Computed values

crystal & system & functional & remark & result \\
\hline
RhCl(PF₃)₂* → Rh(PF₃)₂* + Cl* on Rh(111) already carrying 15.9 × 10¹⁴ Zn adatoms/cm² & slab cell with a surface area of 1.57 nm² & harmonic transition-state theory on r2SCAN+rVV10//rev-vdW-DF2 & the same calculation in rev-vdW-DF2 missed its lab check on clean surfaces' barriers; it may split as it lands; the slab's lower magnetic state isn't used; may be too fast, as any rise to the separated fragments isn't counted & log₁₀ of the forward rate constant k_f (s⁻¹) at 200 °C 11.9; log₁₀ of the forward rate constant k_f (s⁻¹) at 300 °C 12.0; log₁₀ of the forward rate constant k_f (s⁻¹) at 400 °C 12.1 \\
splitting of chemisorbed CH₃NH₂ into adsorbed CH₃NH and a hydrogen adatom on Al-terminated NiAl(100) & - & harmonic transition-state theory on RPBE//rev-vdW-DF2 & - & log₁₀ of the forward rate constant k_f (s⁻¹) at 200 °C 5.5; log₁₀ of the forward rate constant k_f (s⁻¹) at 300 °C 6.9; log₁₀ of the forward rate constant k_f (s⁻¹) at 400 °C 7.8; log10(k_rev/s⁻¹) at 300 °C, per site at unit coverages -0.6; base-10 logarithm of the reactive sticking coefficient at 300 °C -2.3 \\
SiH₂I₂* → SiHI₂* + H* on CoSi₂(111), Si-terminated, 0.7 iPr-DAD nm⁻² precoverage & 1.49 nm² cell, iPr-dad: 1,4-diisopropyl-1,4-diazabutadiene & harmonic transition-state theory on RPBE//rev-vdW-DF2 & the saddle is mainly another motion than the bond's breaking; the reactant is unbound in this method, so this means little & log₁₀ of the forward rate constant k_f (s⁻¹) at 200 °C 8.7; log₁₀ of the forward rate constant k_f (s⁻¹) at 300 °C 9.3; log₁₀ of the forward rate constant k_f (s⁻¹) at 400 °C 9.7 \\
the reaction IrO(hfac)* → Ir(hfac)* + O* on Ir(100) & hfac: hexafluoroacetylacetonate & harmonic transition-state theory on r2SCAN+rVV10//rev-vdW-DF2 & the same calculation in rev-vdW-DF2 missed its lab check on barriers; the barrier may be far too high, as the path may not begin at the reactant's lowest pose & log₁₀ of the forward rate constant k_f (s⁻¹) at 200 °C 5.5; log₁₀ of the forward rate constant k_f (s⁻¹) at 300 °C 6.8; log₁₀ of the forward rate constant k_f (s⁻¹) at 400 °C 7.6; log10(k_rev/s⁻¹) at 300 °C, per site at unit coverages 5.6 \\
dissociation of adsorbed BH₂OC(CH₃)(CHC(CH₃)(O)) into adsorbed BHOC(CH₃)(CHC(CH₃)(O)) and an adsorbed H atom on the (111) surface of Mo & - & harmonic transition-state theory on r2SCAN+rVV10//rev-vdW-DF2 & the same calculation in rev-vdW-DF2 missed its lab check on barriers; a lower, chelated state may have been missed & log₁₀ of the forward rate constant k_f (s⁻¹) at 200 °C 13.0; log₁₀ of the forward rate constant k_f (s⁻¹) at 300 °C 13.1; log₁₀ of the forward rate constant k_f (s⁻¹) at 400 °C 13.1 \\
the reaction RhF6* → RhF5* + F* on Si-terminated MnP-type RhSi(011) (axes b < a < c) precovered with 7.6 CH3 per nm² & 1.58 nm² cell & harmonic transition-state theory on RPBE//rev-vdW-DF2 & the layer rearranges into a higher form than its reference, and a lower one may exist; the search may have missed a lower arrangement of the layer; may be too fast, as any rise to the separated fragments isn't counted & log₁₀ of the forward rate constant k_f (s⁻¹) at 200 °C 8.5; log₁₀ of the forward rate constant k_f (s⁻¹) at 300 °C 9.2; log₁₀ of the forward rate constant k_f (s⁻¹) at 400 °C 9.7 \\
*Al(CH₃)₃Cl + *RuCl(CO)₃ → *Ru(CH₃)Cl(CO)₃ + *Al(CH₃)₂Cl on the mixed Al/Ru-terminated RuAl(110) surface & - & harmonic transition-state theory on RPBE//rev-vdW-DF2 & the barrier may be far too high, as the path may not begin at the reactant's lowest pose; only an estimate, as no saddle converged & 200 °C forward rate constant per site at unit coverages, log10(k/s⁻¹) 5.3; 300 °C forward rate constant per site at unit coverages, log10(k/s⁻¹) 6.8; 400 °C forward rate constant per site at unit coverages, log10(k/s⁻¹) 7.8; log10(k_rev/s⁻¹) at 300 °C, per site at unit coverages -1.1 \\
Al–Cl bond cleavage in Al(CH₃CH(CH₂)CH₃)2Cl* to give Al(CH₃CH(CH₂)CH₃)2* and Cl* on the Al-terminated (101̄1) surface of Ni₂Al₃ & - & harmonic transition-state theory on rev-vdW-DF2 & this method missed its lab check on barriers & log₁₀ of the forward rate constant k_f (s⁻¹) at 200 °C 9.4; log₁₀ of the forward rate constant k_f (s⁻¹) at 300 °C 10.0; log₁₀ of the forward rate constant k_f (s⁻¹) at 400 °C 10.4; log10(k_rev/s⁻¹) at 300 °C, per site at unit coverages 8.3; base-10 logarithm of the reactive sticking coefficient at 300 °C 0.0 \\
reaction Zr(CH3NCH2)(N(CH3)2)3* → Zr(N(CH3)2)3* + CH3NCH2* on Al-terminated D023-ZrAl3(110) & - & harmonic transition-state theory on optB88-vdW//rev-vdW-DF2 & the same calculation in rev-vdW-DF2 missed its lab check on barriers & log₁₀ of the forward rate constant k_f (s⁻¹) at 200 °C 2.8; log₁₀ of the forward rate constant k_f (s⁻¹) at 300 °C 4.5; log₁₀ of the forward rate constant k_f (s⁻¹) at 400 °C 5.7; log10(k_rev/s⁻¹) at 300 °C, per site at unit coverages 5.4 \\
reaction WCl₅* → WCl₄* + Cl* on Si-terminated tetragonal WSi₂(112) precovered with 3.2 N(CH₃)₂ per nm² & slab cell with a surface area of 1.24 nm² & harmonic transition-state theory on r2SCAN+rVV10//rev-vdW-DF2 & the same calculation in rev-vdW-DF2 missed its lab check on clean surfaces' barriers; only an estimate, as no saddle converged; may be too fast, as any rise to the separated fragments isn't counted & log₁₀ of the forward rate constant k_f (s⁻¹) at 200 °C 11.7; log₁₀ of the forward rate constant k_f (s⁻¹) at 300 °C 11.8; log₁₀ of the forward rate constant k_f (s⁻¹) at 400 °C 11.9; base-10 logarithm of the reaction probability per incident gas molecule at 300 °C, if not blocked by the layer 0.0 \\
decomposition step of surface-bound cyclic CCCHCHCHCH to cyclic CCCCHCHCH plus adsorbed H on Si/Ti-terminated Ti₅Si₃(0001) & - & harmonic transition-state theory on optB88-vdW//rev-vdW-DF2 & the same calculation in rev-vdW-DF2 missed its lab check on barriers; the program warned about an electronic state & log₁₀ of the forward rate constant k_f (s⁻¹) at 200 °C -0.1; log₁₀ of the forward rate constant k_f (s⁻¹) at 300 °C 2.1; log₁₀ of the forward rate constant k_f (s⁻¹) at 400 °C 3.7; log10(k_rev/s⁻¹) at 300 °C, per site at unit coverages -4.1 \\
the reaction SiH2Cl2* → SiHCl2* + H* on Si-terminated NbSi2(10-12) precovered with 7.8 CH3 per nm² & 1.53 nm² cell & harmonic transition-state theory on RPBE//rev-vdW-DF2 & the surface itself rearranges; it may split as it lands; the layer rearranges into a higher form than its reference, and a lower one may exist; may include a further rebuilding of the surface; the barrier may be far too high, as the top wasn't joined to the reactant; no saddle, as the path falls straight to the products; the reactant is unbound in this method, so this means little & log₁₀ of the forward rate constant k_f (s⁻¹) at 200 °C -8.4; log₁₀ of the forward rate constant k_f (s⁻¹) at 300 °C -5.1; log₁₀ of the forward rate constant k_f (s⁻¹) at 400 °C -2.8 \\
reaction MoO₂Cl* → MoOCl* + O* on Si-terminated Mo₃Si(110) precovered with 8.9 O per nm² & slab cell with a surface area of 1.35 nm² & harmonic transition-state theory on optB88-vdW//rev-vdW-DF2 & the same calculation in rev-vdW-DF2 missed its lab check on clean surfaces' barriers; the surface itself rearranges; the layer rearranges into a higher form than its reference, and a lower one may exist; the layer has a lower arrangement that the search missed; the barrier may be far too high, as the path may not begin at the reactant's lowest pose & log₁₀ of the forward rate constant k_f (s⁻¹) at 200 °C 6.0; log₁₀ of the forward rate constant k_f (s⁻¹) at 300 °C 7.2; log₁₀ of the forward rate constant k_f (s⁻¹) at 400 °C 8.1 \\
dissociation of adsorbed RuCl₂(CO)₃ into adsorbed RuCl(CO)₃ and Cl on NH-precovered Ru(0001) (7.9 NH per nm²) & slab cell with a surface area of 1.02 nm² & harmonic transition-state theory on r2SCAN+rVV10//rev-vdW-DF2 & the same calculation in rev-vdW-DF2 missed its lab check on clean surfaces' barriers; the layer rearranges into a higher form than its reference, and a lower one may exist; the barrier may be too high, as the path starts above the reactants' lowest state; may be too fast, as any rise to the separated fragments isn't counted & log₁₀ of the forward rate constant k_f (s⁻¹) at 200 °C 4.9; log₁₀ of the forward rate constant k_f (s⁻¹) at 300 °C 6.4; log₁₀ of the forward rate constant k_f (s⁻¹) at 400 °C 7.4 \\
reaction SiBr₂Cl₂* → SiBrCl₂* + Br* on Si-terminated ZrSi₂(021) (axes c < a < b) & - & harmonic transition-state theory on rev-vdW-DF2 & this method missed its lab check on barriers; DFT didn't follow the whole path & log₁₀ of the forward rate constant k_f (s⁻¹) at 200 °C 10.5; log₁₀ of the forward rate constant k_f (s⁻¹) at 300 °C 10.9; log₁₀ of the forward rate constant k_f (s⁻¹) at 400 °C 11.1; log10(k_rev/s⁻¹) at 300 °C, per site at unit coverages -5.2; base-10 logarithm of the reactive sticking coefficient at 300 °C -2.5 \\
elementary step SiCl₄(ads) → SiCl₃(ads) + Cl(ads) on SiCl-precovered (3.8 nm⁻²) δ-Ni₂Si(100) with Ni termination, indexed in the b < a < c setting & slab cell with a surface area of 1.05 nm² & harmonic transition-state theory on RPBE//rev-vdW-DF2 & the saddle is mainly another motion than the bond's breaking; the reactant is unbound in this method, so this means little & log₁₀ of the forward rate constant k_f (s⁻¹) at 200 °C 5.1; log₁₀ of the forward rate constant k_f (s⁻¹) at 300 °C 6.3; log₁₀ of the forward rate constant k_f (s⁻¹) at 400 °C 7.1 \\
the reaction SiH3CH3* → SiH2CH3* + H* on Ru/Si-terminated CsCl-type RuSi(110) precovered with 7.2 Cl per nm² & 0.97 nm² cell & harmonic transition-state theory on r2SCAN+rVV10//rev-vdW-DF2 & the same calculation in rev-vdW-DF2 missed its lab check on clean surfaces' barriers; the layer rearranges into a higher form than its reference, and a lower one may exist; the surface itself rearranges & log₁₀ of the forward rate constant k_f (s⁻¹) at 200 °C 6.6; log₁₀ of the forward rate constant k_f (s⁻¹) at 300 °C 7.7; log₁₀ of the forward rate constant k_f (s⁻¹) at 400 °C 8.5 \\
the reaction Cu(hfac)(cod)* → Cu(cyclo[CCH2CH2CHCHCH2CH2CH])(hfac)* + H* on Al-terminated θ-CuAl2(001) precovered with 1.6 CH3CH(CH2)CH3 per nm² & 1.83 nm² cell, cod: 1,5-cyclooctadiene, hfac: hexafluoroacetylacetonate & harmonic transition-state theory on r2SCAN+rVV10//rev-vdW-DF2 & the same calculation in rev-vdW-DF2 missed its lab check on clean surfaces' barriers; the surface itself rearranges; an adsorbed state may be short-lived; it may split as it lands; the layer has a lower arrangement that the search missed; the barrier may be too high, as the path starts above the reactants' lowest state; the barrier may be too low, as DFT didn't follow the whole path; may be too fast, as any rise to the separated fragments isn't counted & log₁₀ of the forward rate constant k_f (s⁻¹) at 200 °C 1.5; log₁₀ of the forward rate constant k_f (s⁻¹) at 300 °C 3.5; log₁₀ of the forward rate constant k_f (s⁻¹) at 400 °C 4.9 \\
SiH₃Cl* ⟶ SiH₃* + Cl* on a 15.8 nm⁻² Si-precovered, Si-terminated PtSi(011) surface (b < a < c) & slab cell with a surface area of 1.58 nm² & harmonic transition-state theory on r2SCAN+rVV10//rev-vdW-DF2 & the same calculation in rev-vdW-DF2 missed its lab check on clean surfaces' barriers; the search may have missed a lower arrangement of the layer & log₁₀ of the forward rate constant k_f (s⁻¹) at 200 °C 6.7; log₁₀ of the forward rate constant k_f (s⁻¹) at 300 °C 7.5; log₁₀ of the forward rate constant k_f (s⁻¹) at 400 °C 8.1; base-10 logarithm of the reactive sticking coefficient at 300 °C -4.5 \\
reaction Co(acac)3* → Co(CH3C(O)CHC(CH2)O)(acac)2* + H* on Co/Si-terminated CoSi(100) precovered with 10.2 H per nm² & 1.56 nm² cell, acac: acetylacetonate & harmonic transition-state theory on optB88-vdW//rev-vdW-DF2 & the same calculation in rev-vdW-DF2 missed its lab check on clean surfaces' barriers; may be too fast, as any rise to the separated fragments isn't counted & log₁₀ of the forward rate constant k_f (s⁻¹) at 200 °C -1.9; log₁₀ of the forward rate constant k_f (s⁻¹) at 300 °C 0.1; log₁₀ of the forward rate constant k_f (s⁻¹) at 400 °C 1.5; base-10 logarithm of the reaction probability per incident gas molecule at 300 °C, if not blocked by the layer -11.3 \\
reaction Hf(NH3)CpCl3* → Hf(HCl)(NH2)CpCl2* on Hf/N-terminated HfN(100) & - & harmonic transition-state theory on optB88-vdW//rev-vdW-DF2 & the same calculation in rev-vdW-DF2 missed its lab check on barriers; an adsorbate's ring lies on the surface, and has nearly left its metal; the barrier may be far too high, as the path may not begin at the reactant's lowest pose; a reactant or product has no intact minimum; further bonds break past the saddle & log₁₀ of the forward rate constant k_f (s⁻¹) at 200 °C -11.2; log₁₀ of the forward rate constant k_f (s⁻¹) at 300 °C -7.2; log₁₀ of the forward rate constant k_f (s⁻¹) at 400 °C -4.5 \\
reaction TiF4* → TiF3* + F* on Al-terminated γ-TiAl(110) precovered with 8.8 CH3 per nm² & slab cell with a surface area of 1.37 nm² & harmonic transition-state theory on RPBE//rev-vdW-DF2 & the surface itself rearranges; the layer rearranges into a higher form than its reference, and a lower one may exist; the layer has a lower arrangement that the search missed; the barrier may be too high, as the path starts above the reactants' lowest state; the search may have missed a lower arrangement of the layer; may include a further rebuilding of the surface; the layer is metastable; may be too fast, as any rise to the separated fragments isn't counted; the reactant is unbound in this method, so this means little & log₁₀ of the forward rate constant k_f (s⁻¹) at 200 °C -3.5; log₁₀ of the forward rate constant k_f (s⁻¹) at 300 °C -0.6; log₁₀ of the forward rate constant k_f (s⁻¹) at 400 °C 1.4 \\
SiH₂Cl₂* → SiHCl₂* + H* on Si-terminated IrSi(011) (b < a < c) with 10.2 F nm⁻² preadsorbed & slab cell with a surface area of 1.57 nm² & harmonic transition-state theory on r2SCAN+rVV10//rev-vdW-DF2 & the same calculation in rev-vdW-DF2 missed its lab check on clean surfaces' barriers; the surface itself rearranges; the layer rearranges into a lower form than its reference; an adsorbed state may be short-lived; it may split as it lands; the layer has a lower arrangement that the search missed; counts from the reactant's rearranged layer; the search may have missed a lower arrangement of the layer; may include a further rebuilding of the surface & log₁₀ of the forward rate constant k_f (s⁻¹) at 200 °C 7.8; log₁₀ of the forward rate constant k_f (s⁻¹) at 300 °C 8.6; log₁₀ of the forward rate constant k_f (s⁻¹) at 400 °C 9.1 \\
dissociation step *W(CH₃)Cl₅ → *WCl₅ + *CH₃ on the (110) facet of W & - & harmonic transition-state theory on optB88-vdW//rev-vdW-DF2 & the same calculation in rev-vdW-DF2 missed its lab check on barriers; the path may rise further; the barrier may be far too high, as the path may not begin at the reactant's lowest pose; only an estimate, as no saddle converged & log₁₀ of the forward rate constant k_f (s⁻¹) at 200 °C 10.5; log₁₀ of the forward rate constant k_f (s⁻¹) at 300 °C 11.1; log₁₀ of the forward rate constant k_f (s⁻¹) at 400 °C 11.6; log10(k_rev/s⁻¹) at 300 °C, per site at unit coverages -16.0 \\
BF* → B* + F* on Pt(111) & - & harmonic transition-state theory on r2SCAN+rVV10//rev-vdW-DF2 & the same calculation in rev-vdW-DF2 missed its lab check on barriers & log₁₀ of the forward rate constant k_f (s⁻¹) at 200 °C -18.8; log₁₀ of the forward rate constant k_f (s⁻¹) at 300 °C -13.3; log₁₀ of the forward rate constant k_f (s⁻¹) at 400 °C -9.4; log10(k_rev/s⁻¹) at 300 °C, per site at unit coverages 9.3 \\
the reaction Si2Cl6* → SiCl2SiCl3* + Cl* on Si-terminated tetragonal MoSi2(112) precovered with 2.4 (CH3)3CN per nm² & 1.65 nm² cell & harmonic transition-state theory on RPBE//rev-vdW-DF2 & the barrier may be too low, as DFT didn't follow the whole path; may be too fast, as any rise to the separated fragments isn't counted; the reactant is unbound in this method, so this means little & log₁₀ of the forward rate constant k_f (s⁻¹) at 200 °C 4.5; log₁₀ of the forward rate constant k_f (s⁻¹) at 300 °C 6.0; log₁₀ of the forward rate constant k_f (s⁻¹) at 400 °C 7.1 \\
hydrogen transfer from C₂H₆* to the Sc/Si-terminated ScSi(010) surface (c < a < b axis convention) to give C₂H₅* and H* & - & harmonic transition-state theory on RPBE//rev-vdW-DF2 & - & log₁₀ of the forward rate constant k_f (s⁻¹) at 200 °C -1.3; log₁₀ of the forward rate constant k_f (s⁻¹) at 300 °C 0.9; log₁₀ of the forward rate constant k_f (s⁻¹) at 400 °C 2.5; log10(k_rev/s⁻¹) at 300 °C, per site at unit coverages 2.5; base-10 logarithm of the reactive sticking coefficient at 300 °C -14.5 \\
reaction Ni(dmap)2* → Ni(CH3N(CH3)CH2C(CH3)O)(dmap)* + H* on Ni/Si-terminated NiSi(111) precovered with 5.2 Cl per nm² & 1.54 nm² cell, dmap: 1-dimethylamino-2-propoxide & harmonic transition-state theory on optB88-vdW//rev-vdW-DF2 & the same calculation in rev-vdW-DF2 missed its lab check on clean surfaces' barriers; the layer rearranges into a higher form than its reference, and a lower one may exist; the search may have missed a lower arrangement of the layer; may be too fast, as any rise to the separated fragments isn't counted & log₁₀ of the forward rate constant k_f (s⁻¹) at 200 °C -1.4; log₁₀ of the forward rate constant k_f (s⁻¹) at 300 °C 1.2; log₁₀ of the forward rate constant k_f (s⁻¹) at 400 °C 3.1; base-10 logarithm of the reaction probability per incident gas molecule at 300 °C, if not blocked by the layer 0.0 \\
reaction AlCpCl* → Al(Cp)* + Cl* on Al/Co-terminated CoAl(110) & - & harmonic transition-state theory on optB88-vdW//rev-vdW-DF2 & the same calculation in rev-vdW-DF2 missed its lab check on barriers; an adsorbate's ring lies on the surface, and has nearly left its metal & log₁₀ of the forward rate constant k_f (s⁻¹) at 200 °C 3.0; log₁₀ of the forward rate constant k_f (s⁻¹) at 300 °C 4.6; log₁₀ of the forward rate constant k_f (s⁻¹) at 400 °C 5.8 \\
CHCNH₂(ads) → CHCNH(ads) + H(ads) on Al/Cu-terminated η2-CuAl(001) in the b < c < a axis setting & - & harmonic transition-state theory on RPBE//rev-vdW-DF2 & - & log₁₀ of the forward rate constant k_f (s⁻¹) at 200 °C -3.2; log₁₀ of the forward rate constant k_f (s⁻¹) at 300 °C -0.4; log₁₀ of the forward rate constant k_f (s⁻¹) at 400 °C 1.6; log10(k_rev/s⁻¹) at 300 °C, per site at unit coverages -0.8; base-10 logarithm of the reactive sticking coefficient at 300 °C -2.0 \\
the reaction SiH2I2* → SiH2I* + I* on Si-terminated NiSi2(111) precovered with 8.7 Cl per nm² & 1.15 nm² cell & harmonic transition-state theory on optB88-vdW//rev-vdW-DF2 & the same calculation in rev-vdW-DF2 missed its lab check on clean surfaces' barriers; the surface itself rearranges; the barrier may be too high, as the path starts above the reactants' lowest state; the layer rearranges into a higher form than its reference, and a lower one may exist & log₁₀ of the forward rate constant k_f (s⁻¹) at 200 °C -15.0; log₁₀ of the forward rate constant k_f (s⁻¹) at 300 °C -10.4; log₁₀ of the forward rate constant k_f (s⁻¹) at 400 °C -7.1 \\